GW (G0W0 from r²SCAN) gives monoclinic Ba2InV3O11 (P21/c) a calculated band gap of 5.52 eV.
r2SCAN meta-GGA predicts that NaCrSe2 (R-3m) has a calculated band gap of 1.08 eV.
r2SCAN meta-GGA gives rhombohedral ScIr2 (R32) (no spin) a calculated band gap of 0.00 eV. As measured, ScIr2 (phase not stated) has a band gap of 0 eV (a metal, no gap).
r2SCAN meta-GGA gives hexagonal Ti2Ge (P63/mmc) a calculated band gap of 0.00 eV.
HSE06 hybrid DFT predicts that ScZnCH (R-3m) has a calculated band gap of 0.00 eV.
r2SCAN meta-GGA gives orthorhombic Sc21Ge13Si (Cmme) (no spin) a calculated band gap of 0.00 eV.
HSE06 hybrid DFT gives hexagonal WMoN4 (P-6m2) a calculated band gap of 1.50 eV.
r2SCAN meta-GGA predicts that monoclinic Ag3PdGaO4 (P21/m) (no spin) has a calculated band gap of 0.00 eV.
HSE06 hybrid DFT predicts that tetragonal BaPtI4 (I4/mcm) has a calculated band gap of 1.96 eV.
r2SCAN meta-GGA predicts that orthorhombic Os2Si (Cmcm) has a calculated band gap of 0.00 eV.
r2SCAN meta-GGA gives Zn3Ti2N4 (R3m) a calculated band gap of 0.00 eV.
HSE06+D3 predicts that rhombohedral Bi2Cu2Se5 (R-3m) has a calculated band gap of 0.00 eV.